DFT results

When KPdH (Cmcm) is calculated with HSE06 (remark: doubtful), the harmonic average of the effective mass of holes over crystal directions is 1.365 m₀.
When a (101̄0) slab of trigonal Mn₂Rh₃Sb (No. 164) (15.0 Å slab) is calculated with HSE06 (remark: doubtful: it includes the strain energy of another functional's geometry), the surface energy γ is 1.8 J/m².
When ZrTiSn (I4/mmm) is calculated with LDA, the net spin moment is 0.0 μB/atom.
When a (110) slab of monoclinic Ba₈ZnGa₂ (No. 12) (11.0 Å slab) is calculated with HSE06, the work function φ is 2.3 eV.
When a titanium dopant on a vanadium site (Ti(V)) (site 2 of 3) in monoclinic V₅Al (No. 12) (on 1 of 20 sublattice sites) is calculated with r2SCAN, the ΔE_sub is 0.1 eV.
When a (010) slab of orthorhombic PtPd₂Cu (No. 63) (7.7 Å slab) is calculated with EAM (force field), the surface energy γ is 1.9 J/m².
We ran HSE06 on a (110) slab of orthorhombic K₂LiInAs₂ (No. 64) (14.8 Å slab) and found that its electron affinity (EA) is 2.6 eV.
We ran PBEsol on rhombohedral Sr₂CuGa (No. 160) and found that its E_f is -0.2 eV/atom.